- amorphous SiO2 with 4.1 F atoms/nm², N atom (bonded to H and 2 C, and to Si of the surface) of intact adsorbed HNMe2, coverage = 0.69/nm2: PBEsol ΔSCF on r2SCAN+rVV10 geometries (remark: not checked against measurements; one small patch, and a learned potential made the glass; the surface is metastable, as it has a lower form) N 1s core-level shift with respect to N with H and 2 C neighbors in free HNMe2 2.04 eV